Simulation summary

[r2SCAN+rVV10] ScZnGaO4 (space group #160) (remark: doubtful: it includes the strain energy of another functional's geometry): formation energy = -2.66 eV per atom
[PBE] TaVN2 (space group #187), -1.2% equibiaxial strain in (10-10): lattice constant c = 5.478 Å, density = 11.11 g/cc, average nearest-neighbor distance = 2.117 Å, d_min(Ta–first shell) = 2.192 Å, d_max from Ta to its first coordination shell = 2.204 Å, out-of-plane strain ε⊥ for the (10-10) orientation = 0.638 %
[r2SCAN+rVV10] LiSbO2 (space group #156) (remark: doubtful: it relaxed to a cell whose proportions differ from the given one's by over 8%): average volume per atom = 15.8 A^3/atom
[MACE-MPA-0 (machine-learned potential)] Sr2ZrRuO6 (space group P4/mmm) (remark: not the ground state): bulk modulus B0 = 156 GPa